Computed values

- KMgBi (P4/nmm), (100) surface, 7.3 Å film: HSE06@PBE electron affinity (EA) 3.04 eV
- 1T-PtSe2 (P-3m1), sheet, 1 layer: SCAN electron affinity (EA) 4.29 eV
- indium gallium antimonide InGaSb2 (#156), (11-20) surface plane, 4.5 Å thick: vdW-DF-cx electron affinity (EA) 3.58 eV
- CdPTe3 (#148), 2D form, number of layers: 1: HSE06@PBE electron affinity (EA) 4.01 eV
- HfZrO4 (hafnium zirconate) (#11), (010) surface plane, 7.2 Å thick: DFT (PBEsol) electron affinity (EA) 2.45 eV
- zinc-blende gallium(III) antimonide (110) (#216), 8.6 Å thick: LAK electron affinity (EA) 3.87 eV; vs experiment: electron affinity 4.06 eV (single crystal, (110) face, photoelectric threshold minus gap)
- magnesium zinc oxide MgZnO2 (#8), (010) surface plane, 4.9 Å thick: DFT (LDA) electron affinity (EA) 3.74 eV
- stishovite (SiO2) (P42/mnm), (110) surface, 8.9 Å film: PBE+D3(BJ) electron affinity (EA) 4.43 eV; vs experiment: SiO2 (amorphous): electron affinity 0.9 eV (300 K, approximate)
- InCl (indium monochloride), 2D form: vdW-DF-cx electron affinity (EA) 2.53 eV
- Bi2Sb2SeTe5 (#6), 2D form, number of layers: 2: DFT (LDA) electron affinity (EA) 4.75 eV
- Mg2PCl (11-20) (#187), 4.5 Å thick: DFT (PBEsol) electron affinity (EA) 3.36 eV
- B2Te5 (100) (#87), 12.0 Å thick: DFT (PBEsol) electron affinity (EA) 4.51 eV
- tungsten molybdenum selenide WMoSe4 (#51), 2D form, number of layers: 2: DFT (LDA) electron affinity (EA) 4.16 eV
- aluminum gallium phosphide AlGaP2 (#156), (11-20) surface plane, 7.8 Å thick: DFT (LDA) electron affinity (EA) 4.19 eV
- hafnium zirconium selenide HfZrSe4 (#119), (100) surface plane, 7.9 Å thick: DFT (PBE) (remark: doubtful: the cell's symmetry or starting geometry may have kept it from a lower structure) electron affinity (EA) 5.03 eV
- half-Heusler LiCdAs (F-43m), (110) surface, 4.5 Å film: PBEsol+D3(BJ) electron affinity (EA) 3.37 eV
- 3R-moly disulfide, 2D form, number of layers: 4: PBE+D3(BJ) (remark: doubtful) electron affinity (EA) 4.17 eV; vs experiment: MoS2 (P63/mmc): electron affinity 4 eV
- GaSe (gallium monoselenide), 2D form: PBE+D3(BJ) electron affinity (EA) 3.64 eV
- diamond cubic elemental silicon (001) (#227), H-terminated 20.4 Å slab: HSE06@PBE electron affinity (EA) 3.71 eV
- SnGeO4 (Cmmm), (100) surface, 12.9 Å film: DFT (LDA) electron affinity (EA) 7.58 eV
- HfTiO4 (hafnium titanate) (#119), (100) surface plane, 5.9 Å thick: DFT (PBE) electron affinity (EA) 4.09 eV
- Janus SnSSe (#156), 2D form, number of layers: 2: HSE06@PBE (remark: doubtful) electron affinity (EA) 5.38 eV
- GaAl2PAs2 (P3m1), (11-20) surface, 7.9 Å film: DFT (r2SCAN) electron affinity (EA) 4.19 eV
- Ga4Te2SeS, sheet: DFT (PBEsol) (remark: doubtful) electron affinity (EA) 4.13 eV
- chalcopyrite CuInSe2 (I-42d), (110) surface, 8.2 Å film: DFT (PBE) electron affinity (EA) 4.29 eV; vs experiment: CuInSe2 (I-42d): electron affinity 4.58 eV
- RbO (Immm), (010) surface, 11.9 Å film: DFT (PBE) electron affinity (EA) 1.46 eV
- GeSc2Te4 (I-4m2), (100) surface, 8.9 Å film: DFT (PBEsol) electron affinity (EA) 4.24 eV
- Zn3Cd2S3Se2 (11-20) (#160), 4.0 Å thick: hybrid DFT (HSE06) electron affinity (EA) 3.14 eV
- VSnO4 (Cmmm), (100) surface, 6.5 Å film: vdW-DF-C09 electron affinity (EA) 6.16 eV
- Cd2SSe (11-20) (#166), 4.0 Å thick: DFT (PBE) electron affinity (EA) 4.30 eV
- tiemannite (mercury(II) selenide), (110) surface plane, 4.3 Å thick: PBEsol+D3 electron affinity (EA) 4.00 eV
- Pb2TeS (R-3m), (11-20) surface, 4.4 Å film: DFT (LDA) electron affinity (EA) 3.62 eV